DFT-r2SCAN predicts that a B dopant on an O site (B_O) in rhombohedral LaAlO3 [R-3c] has a Bader charge on B for defect charge state q = +5 of 2.35 e, a Bader charge on B for defect charge state q = +3 of 0.89 e, a Bader charge on B for defect charge state q = +2 of 0.40 e, a Bader charge on B for defect charge state q = -1 of -1.74 e, a Bader charge on B for defect charge state q = -2 of -2.03 e and a Bader charge on B for defect charge state q = -3 of -2.33 e.